Calculated properties

* wurtzite-structure GaN containing 2.08 at.% lithium and 4.17 at.% zirconium relative to total cations, σ = 0, single SQS configuration, Ga45Zr2LiN48: PBEsol (remark: not checked against measurements) a-axis lattice parameter 3.202 angstrom, c 5.194 angstrom
* Pca2₁ Hf0.5Zr0.5O2 with 3.12% Be on cation sites, compensated by vacancies on 1.56% of O sites, (111) film, -2% biaxial strain, one Zr16Hf15BeO63 SQS: r2SCAN+rVV10 (remark: not checked against measurements) a-axis lattice parameter 5.209 angstrom, unit-cell parameter b 5.002 angstrom, c 5.040 angstrom